## monoclinic ZrO2 (space group P21/c), vanadium (V, which isn't a vacancy) on Zr's site, charge +2, spin 1/2, about C1 symmetry, nucleus: Zr with 7 O at 2.01 to 2.32 Å, 2.15 Å from the atom with the most spin
DD-PBE0 on HSE06 geometries results
remark: not checked against measurements; a lower, rearranged state exists
quadrupole coupling eQVzz/h of ⁹¹Zr: -25.9 MHz

## ordered Hf$_{0.5}$Zr$_{0.5}$O$_{2}$ (space group Pc), (W$_{Hf}$ + V$_{O}$) complex, polar orthorhombic phase, Hf and Zr in alternate (001) planes, charge +1, spin 1/2, on the O site with 2 Hf and 2 Zr at a mean 2.19 Å, about C1 symmetry, nucleus: Zr with 6 O at 2.06 to 2.23 Å, 3.41 Å from the atom with the most spin
PBEsol on HSE06 geometries results
remark: not checked against measurements
quadrupole coupling eQVzz/h of ⁹¹Zr: -47.6 MHz